First-principles data

compound  space group  theory  compression modulus [GPa]  lab value
Rb4NaGeO3(NH)(NH2)  P-1  DFT (r2SCAN)  26  -
YGaB<sub>2</sub>O<sub>6</sub>  C2, monoclinic  r2SCAN+rVV10  99  -
rock-salt SnTe  Fm-3m  r2SCAN+rVV10  47  bulk modulus = 45.7 GPa (cubic, single crystal, 80 K, from single-crystal elastic constants)
ScFe3Al2  C2/m  DFT (r2SCAN)  101  -
CaMgMnP2  P3m1  DFT (r2SCAN)  63  -
Mo<sub>2</sub>O<sub>5</sub>P  I4<sub>1</sub>/amd, tetragonal  r2SCAN+U  169  -
RuMnSi  P-62m, hexagonal  DFT (r2SCAN)  187  -
Li3Fe2IrAs3  Pmmn  DFT (r2SCAN)  64  -
VAlFe<sub>2</sub>O<sub>6</sub>  R3, rhombohedral  r2SCAN+U  227  -
CaPbBi2O8  P2  DFT (r2SCAN)  110  -
Al<sub>4</sub>ZnFe<sub>3</sub>  Im-3m, cubic  DFT (PBEsol)  170  -
Ni2Al5  C2/c  DFT (r2SCAN)  120  -